O8 Sb2 Ti1 W1 (P1) by HSE06 → theoretical smallest valence-to-conduction band separation at the same k-point 3.22 eV, theoretical Eg^SOC 3.21 eV
6R-PbI₂ (R-3m) by rev-vdW-DF2 → E_form -0.6 eV per atom; vs measured: PbI2 (CdI2 type, P-3m1): formation enthalpy -41.85 kcal/mol (298 K)